Simulation summary

When the (110) surface of Hf2Zn2Ga (Cmmm) (4.0 Å film) is calculated with DFT-HSE06 (remark: doubtful), the work function is 4.12 eV.
We ran DFT (LDA) on the CuBO2 (110) surface (I-42d) (6.1 Å film) and found that its ionization potential is 5.42 eV.
We ran DFT-r2SCAN on tungsten-site vanadium in calcium tungstate (CaWO4) (I41/amd) (1 in 6) and found that its net spin moment of the cell is 1 μB and its largest spin moment on one atom is 0.240 μB.
We ran DFT-PBEsol on a neutral nickel-on-germanium antisite in nickel germanide (Ni5Ge2) (Cccm) (28-atom cell) and found that its density of states within about 0.4 eV of the Fermi level is 0.934 states/eV per atom.
When Cd4TeS2Se (Cm) is calculated with PBEsol+D3(BJ), the mean electron mass is 0.09 electron masses.
We ran DFT-HSE06 on magnesium lanthanum copper silicide (MgLa2Cu4Si3) (C222) and found that its density of states within about 0.4 eV of the Fermi level is 0.355 states/eV per atom.
We ran DFT (LDA) on a neutral vanadium-on-gallium antisite in V-Mn-Ga compound VMnGa (I4mm) (27-atom cell, from the pure elements) (remark: doubtful: it includes the strain energy of another functional's geometry) and found that its defect formation energy is -0.02 eV.
We ran HSEsol on InSbS2Se (P21/m) and found that its calculated band gap is 1.93 eV.
We ran DFT-PBEsol on sodium zinc indium sulfide (NaZn2InS4) (Cm) and found that its density is 3.716 g/cm³, its mean distance to the nearest neighbour is 2.370 Å, its lattice constant a is 14.63 Å, its lattice constant b is 3.931 Å, its lattice constant c is 6.801 Å and its β of the conventional cell is 114.9 °.
When Re substituting for W (next to 8 W) in W3Mo (Fm-3m) (1 in 24) is calculated with DFT-r2SCAN, the lattice constant a is 6.324 Å, the mean distance from the doped site to its 8 nearest neighbours is 2.733 Å and the change in volume per atom is -0.258 %.
When a neutral vacancy on the iron sublattice (next to 4 Fe and 8 Ni) in Fe-Pt-Ni compound Fe3PtNi4 (I4/mmm) (32-atom cell) is calculated with r2SCAN+rVV10, the density of states within about 0.4 eV of the Fermi level is 0.550 states/eV per atom, the spin polarisation near the Fermi level is -48.60 %, the net spin moment of the cell is 46.98 μB and the largest spin moment on one atom is 3.251 μB.
When As substituting for Se in HfSeTe (I-4m2) (1 in 8) is calculated with DFT-HSE06 (remark: doubtful: the cell isn't fully relaxed), the calculated gap between filled and empty levels is 0.000 eV.
When uranium manganese phosphide (UMn4P2) (P42/mnm) is calculated with DFT-PBEsol, the elastic constant C33 is 371.1 GPa, the elastic constant C44 is 126.0 GPa and the Poisson's ratio (Hill average) is 0.359.
We ran DFT-r2SCAN on the (100) surface of MgY2Ga2 (P4/mbm) (14.6 Å film) and found that its density of states within about 0.2 eV of the Fermi level is 0.726 states/eV per atom.
When Au3Ba6SbAs2 (Immm) is calculated with PET-OMat-S (machine-learned potential), the volume is 33.8 Å³ per atom.
We ran PET-OMat-S (machine-learned potential) on PbK2SSe (P21/m) and found that its shear modulus (Hill average) is 5.30 GPa, its Young's modulus (Hill average) is 13.89 GPa, its Poisson's ratio (Hill average) is 0.312, its longitudinal speed of sound in a polycrystal is 2.360 km/s, its transverse speed of sound in a polycrystal is 1.235 km/s and its elastic Debye temperature is 122.4 K.
We ran rSCAN on C38-type manganese aluminum germanide and found that its density of states within about 0.4 eV of the Fermi level is 0.351 states/eV per atom, its spin polarisation near the Fermi level is 30.37 % and its largest spin moment on one atom is 2.589 μB. Measurements on it find an ordered moment of 1.7 μB (Cu2Sb type, for Mn, M(I) site).
We ran DFT (LDA) on a neutral fluorine interstitial in ZrHf2GeO8 (I-42m) (24-atom cell, from the pure elements) (remark: doubtful: it includes the strain energy of another functional's geometry) and found that its defect formation energy is 0.36 eV.
We ran vdW-DF2 on the (110) surface plane of beryllium thallium chloride (BeTlCl3) (C2/m) (20.4 Å film) (remark: doubtful: it includes the strain energy of another functional's geometry) and found that its surface energy is 0.19 J/m².
We ran PET-OMat-S (machine-learned potential) on the Ba-Ca-Sn compound BaCa2Sn (Cmcm) (remark: without LO-TO splitting) and found that its top optical phonon is 167 cm⁻¹.
We ran MACE-MPA-0 (machine-learned potential) on the Sc4Ge2O (100) surface (I4/mmm) (10.3 Å film) and found that its surface energy is 1.13 J/m².
We ran DFT-PBEsol on the (100) surface plane of lithium ozonide (LiO3) (Imm2) (8.2 Å film) and found that its surface energy is 0.31 J/m².
When the (100) surface of FrLiMgTe2 (I-4m2) (11.5 Å film) is calculated with HISS (remark: doubtful: the cells may differ in a second way, such as a distortion that only some of them made, so their differences needn't come from the stated change), the electron affinity is 2.66 eV.
When the (100) surface plane of Ti-Ta compound Ti3Ta (Imm2) (7.0 Å film) is calculated with DFT-PBEsol, the work function is 3.43 eV.
When a neutral vacancy on the aluminum sublattice in Ca-Ir-Ga-Al compound CaIrGaAl (R3m) (52-atom cell, from the pure elements) is calculated with r2SCAN+SOC, the defect formation energy is 2.50 eV.
When carbon-site chlorine (site 1 of 3) in moissanite-6H (silicon carbide) (1 in 24) is calculated with DFT-r2SCAN (remark: doubtful: the cell, or its vacuum, may be too small for this result), the mean distance from the doped site to its 4 nearest neighbours is 2.392 Å.
When AlGa2InP2N2 (P2) is calculated with MACE-MPA-0 (machine-learned potential), the energy of formation is -0.31 eV per atom.
We ran DFT-HSE06 on the (100) surface plane of Ca-Ag compound Ca3Ag2 (P4/mbm) (12.0 Å film) (remark: doubtful: it includes the strain energy of another functional's geometry) and found that its surface energy is 0.64 J/m².
We ran DFT-r2SCAN on In5GeS4 (I4/m) and found that its density of states within about 0.4 eV of the Fermi level is 0.236 states/eV per atom.
We ran DFT-r2SCAN on a neutral vacancy on the tin sublattice in Pd-Ni-Cu-Sn compound Pd4NiCuSn2 (Pmmm) (32-atom cell, from the pure elements) and found that its defect formation energy is 2.25 eV.
When SnHf2GeO8 (I-4m2) is calculated with DFT-PBEsol, the transverse speed of sound in a polycrystal is 2.917 km/s and the elastic Debye temperature is 424.6 K.
We ran rVV10 on selenium-site tellurium (site 6 of 6) in titanium molybdenum selenide (TiMo2Se6) (P3m1) (1 in 24) and found that its density of states within about 0.4 eV of the Fermi level is 0.258 states/eV per atom.